First-principles data

According to r2SCAN meta-GGA, Ge2Mo5Ti (space group P-4m2) has a heat of formation of -0.3 eV/atom.
At the RPA@r2SCAN level, Cr2Ta3 (space group R-3m) shows a heat of formation of 0.0 eV/atom.
According to revTPSS, Cu2IrNi (space group P4mm) has a heat of formation of 0.1 eV/atom.
According to r2SCAN meta-GGA, Ga2In3P4Sb (space group Cm) has a heat of formation of -0.4 eV/atom.
According to DFT-LDA, RbLiTa2O6 (space group Pmm2) (remark: doubtful: it includes the strain energy of another functional's geometry) has a heat of formation of -3.0 eV/atom.
According to PET-OMat-S (machine-learned potential), MoTaWZr (space group Pm) has a heat of formation of 0.1 eV/atom.
According to DFT (PBEsol), Ge2Sn (space group Imm2) has a heat of formation of 0.0 eV/atom.
According to r2SCAN-L, Ag3CsK2Sb2 (space group R-3m) has a heat of formation of -0.4 eV/atom.
According to PET-MAD-S 1.6 (machine-learned potential), Hf4Ru (space group I4/m) has a heat of formation of -0.3 eV/atom.
According to mBEEF, Co4GaTi (space group F-43m) (remark: doubtful) has a heat of formation of -0.3 eV/atom.
At the r2SCAN meta-GGA level, Ge4Sn2SeTe5 (space group P3m1) shows a heat of formation of -0.1 eV/atom.
According to optB88-vdW, Cs3Ta2BiO9 (space group P-3m1) (remark: doubtful: it includes the strain energy of another functional's geometry) has a heat of formation of -2.2 eV/atom.